Task: estimate the r²SCAN+rVV10 result for a 5-atom aluminum nucleus on the clean monoclinic HfO₂(1̄11) surface (most stable structure located, not reacted with the substrate) (remark: this method missed its lab check).
Answer: ΔE per atom relative to bulk metal 0.77 eV, E_bind per atom, free-atom reference (positive = stable) 2.96 eV and energy to split into supported clusters of 3 and 2 atoms 1.52 eV

Q: What does HSE06 ΔSCF on r²SCAN+rVV10 geometries give for a surface Y atom (bonded to 3 O and 4 F; 1.2 Å below the surface's top heavy atom; one of 5 alike) of fluorinated bixbyite Y2O3(111), with 9.3 F per nm² (remark: its lab check passed, but had no case like this; one of several forms of this termination; its calibration, in a metal, may not carry over; less sure for a transition metal in a compound)?
A: The binding energy E_b of the yttrium 3d5/2 level with respect to the vacuum level on a scale anchored to one measured peak is 162.40 eV.

Task: estimate the r²SCAN+rVV10 result for TiO₂ anatase ((001) epitaxial film at a biaxial misfit strain of +1%, I41/amd phase) (remark: not checked against measurements).
Answer: calculated energy band gap 2.44 eV

Q: What does r²SCAN+rVV10 give for polar orthorhombic HfO₂ (space group 29) with a cation-site Sn fraction of 6.25% ((001) layer strained biaxially by -2%, random alloy modelled by a single Hf₃₀Sn₂O₆₄ SQS, no domain walls, long axis as 1 and polarization direction as 3, fluorite taken as the nonpolar reference) (remark: not checked against measurements)?
A: The piezoelectric modulus e33 is -0.91 C/m², the piezoelectric modulus e31 is -1.07 C/m², the piezoelectric modulus e32 is -1.49 C/m², the piezoelectric modulus e15 is -0.09 C/m² and the piezoelectric modulus e24 is 0.71 C/m².